DFT results

compound; case; theory; remark; log10 of the rate constant in s⁻¹ from the adsorbed state at 100 °C; log10 of the rate constant in s⁻¹ from the adsorbed state at 200 °C; log10 of the rate constant in s⁻¹ from the adsorbed state at 300 °C; log10 of the rate constant in s⁻¹ from the adsorbed state at 400 °C
α-cristobalite SiO₂(101) with 4.9 single Si-OH groups per nm²; "reaction O-W(NtBu)2(NMe2)* + O3 → O-W(NtBu)2(NMeCH2-OOOH)* (oxidant's insertion; following O-H* + W(NtBu)2(NMe2)2 → O-W(NtBu)2(NMe2)* + HNMe2; the grafted W is bonded to one O of the surface), 1.63 nm² simulation cell"; transition-state theory on r²SCAN+rVV10; "not checked against measurements; a higher saddle may lie on the way; a lower path may exist; an electron probably moves on adsorption; one determinant describes ozone poorly; the surface has already gained unpaired spins"; 3.8; 5.9; 7.2; 8.2